DFT results

clean (0001)-oriented α-Al$_{2}$O$_{3}$ surface, surface Al atom (bonded to 3 O, and to I of the adsorbate; 0.6 Å above the adsorbate-free surface's top heavy atom; one of 2 alike) beside reacted SiH2I2 (split into SiH (on O), H (on Al) and 2 × I (on Al)), 0.73 nm⁻² coverage
functional: HSE06 ΔSCF on r2SCAN+rVV10 geometries
remark: its lab check passed, but had no case like this; other products may be lower
ΔE$_{B}$(Al 2p3/2) relative to the substrate line: -0.42 eV